DFT results

The (11-20) surface plane of hexagonal ScInS2 (space group P63/mmc) (7.3 Å thick film) was studied in AM05, where its ionization potential (IP) equals 4.36 eV.
Within optPBE-vdW, the As_Ti defect in L12 TiRh3 (substituted fraction x = 1/8) is found to have a DOS within ~0.4 eV of E_F of 0.849 states/eV per atom.
The (10-10) surface plane of hexagonal Y6AlTe2 (space group P-62m) (21.3 Å thick film) was studied in DFT-r2SCAN, where its surface energy per unit area equals 0.68 J m⁻².
cubic CaPd7 (space group Fm-3m) was studied in SCAN+rVV10, where its DOS within ~0.4 eV of E_F equals 1.127 states/eV per atom.
rhombohedral SrMgNiGa (space group R3m) was studied in DFT-PBEsol (remark: without LO-TO splitting), where its highest Γ-point phonon frequency equals 258 cm⁻¹.
Within BLYP, the (10-10) surface plane of trigonal PdAuIn2 (space group P-3m1) (3.6 Å thick film) is found to have a calculated E_g of 0.00 eV.
Within rev-vdW-DF2, monoclinic Hf2PtSe4S2 (space group Cm) is found to have a calculated E_g of 0.78 eV.
The Sn_Ge defect (10-fold site) in orthorhombic LaGe5 (space group Immm) (substituted fraction x = 1/20) was studied in DFT-HSE06, where its ΔE_sub equals -0.04 eV.